Compound & Space group & Case & Theory & Result \\
\hline
In$_{4}$S$_{4}$Si & Cc & - & PBEsol & a 13.70 angstrom; cell length b 10.84 angstrom; cell length c 6.559 angstrom \\
gallium selenide (GaSe$_{2}$) & P$\bar{1}$ & 2D form, number of layers: 2 & LDA & electron effective mass m* 0.27 m0 \\
indium gallium selenide (InGaSe$_{3}$) & Cc & (0 1 0)-oriented surface, 11.9 Å slab & PBEsol & surface energy per unit area 0.33 J/m^2 \\
V2Ir3Al & P4/mmm & Ga substituting for Al, 1 in 4 & PBEsol & near-Fermi-level density of states (DOS, window half-width ≈ 0.4 eV) 0.778 states/eV per atom \\